First-principles data

At the DFT-LDA level, Ag3 Hf1 Na1 S4 (Imm2, no. 44) (remark: doubtful: it includes the strain energy of another functional's geometry) shows an energy per atom referenced to the P-43m atomic arrangement of 67.40 meV atom⁻¹.